DFT results

- electron-induced loss of a singly charged hydrogen cation from gas-phase SiH(NH₂)₂ leaving neutral Si(NH₂)₂ and 2 free electrons: B2GP-PLYP-D3(BJ)//ωB97X-D3(BJ) (remark: not checked against measurements) 0 K thermochemical limit for the reaction 15.27 eV
- dissociative electron capture by gaseous Si(NH₂)₂ to form the Si(NH₂)⁻ anion and neutral NH₂: r2SCAN-D4//ωB97X-D3(BJ) (remark: not checked against measurements; a ground state's spin is unsure) 0 K thermochemical limit for the reaction 3.89 eV
- the gas-phase ion-pair formation e⁻ + SiH3(dmae) → SiH2(dmae)⁺ + H⁻ + e⁻, dmae: 2-dimethylaminoethoxo: r2SCAN-D4//ωB97X-D3(BJ) (remark: not checked against measurements) 0 K thermochemical limit for the reaction 7.53 eV
- dissociative attachment process e + BCl(AsH₃) → Cl⁻ + B(AsH₃) in the gas phase: PBE0-D3(BJ)//ωB97X-D3(BJ) (remark: not checked against measurements; the neutral has a lower form) 0 K thermochemical limit for the reaction 1.35 eV
- formation of the TeCl⁺/Cl⁻ ion pair in electron collisions with free TeCl₂ molecules: ωB97M-V//ωB97X-D3(BJ) (remark: not checked against measurements) 0 K thermochemical limit for the reaction 7.81 eV
- formation of the SOCl⁺/O⁻ ion pair in electron collisions with free SO₂Cl molecules: B2GP-PLYP-D3(BJ)//ωB97X-D3(BJ) (remark: not checked against measurements) 0 K thermochemical limit for the reaction 11.68 eV
- the gas-phase dissociative electron attachment e⁻ + CF3COMe → CF3C(O)CH2⁻ + H, parent molecule: 1,1,1-trifluoroacetone: r2SCAN-D4//ωB97X-D3(BJ) (remark: not checked against measurements) 0 K thermochemical limit for the reaction 1.39 eV
- the gas-phase dissociative electron attachment e⁻ + YCl2Br → YClBr + Cl⁻: B2GP-PLYP-D3(BJ)//ωB97X-D3(BJ) (remark: not checked against measurements) 0 K thermochemical limit for the reaction 1.71 eV
- the gas-phase dissociative electron attachment e⁻ + NiOCl → NiCl + O⁻: ωB97M-V//ωB97X-D3(BJ) (remark: not checked against measurements; unsure, as CCSD(T) disagrees; an electronic state is unsure) 0 K thermochemical limit for the reaction 1.76 eV
- gas-phase dissociative ionization e⁻ + Sn(allyl)2 → Sn(allyl)⁺ + allyl + 2 e⁻: r2SCAN-D4//ωB97X-D3(BJ) (remark: not checked against measurements) 0 K thermochemical limit for the reaction 8.05 eV
- electron-impact ion-pair formation from gas-phase In(CF₃) giving In⁺ + CF₃⁻: CCSD(T)//ωB97X-D3(BJ) (remark: not checked against measurements) 0 K thermochemical limit for the reaction 6.46 eV
- gas-phase dissociative electron attachment e⁻ + SiMeF → SiF⁻ + CH3: CCSD(T)//ωB97X-D3(BJ) (remark: not checked against measurements) 0 K thermochemical limit for the reaction 2.37 eV
- gas-phase dissociative ionization e⁻ + GaMe2(nBu) → GaMe(nBu) + CH3⁺ + 2 e⁻: r2SCAN-D4//ωB97X-D3(BJ) (remark: not checked against measurements) 0 K thermochemical limit for the reaction 13.13 eV
- the gas-phase dissociative electron attachment e⁻ + Ru(C2Me2)(CO)4 → Ru(C2Me2)(CO)3⁻ + CO, C2Me2: 2-butyne: ωB97M-V//ωB97X-D3(BJ) (remark: not checked against measurements) 0 K thermochemical limit for the reaction -0.27 eV
- gas-phase ion-pair formation e⁻ + HfCl2(OiPr) → HfCl2⁻ + OiPr⁺ (rearranged) + e⁻: B2GP-PLYP-D3(BJ)//ωB97X-D3(BJ) (remark: not checked against measurements) 0 K thermochemical limit for the reaction 9.73 eV
- gas-phase dissociative electron attachment e⁻ + AlCl2(NHMe) → AlCl2⁻ + NHMe: CCSD(T)//ωB97X-D3(BJ) (remark: not checked against measurements) 0 K thermochemical limit for the reaction 1.98 eV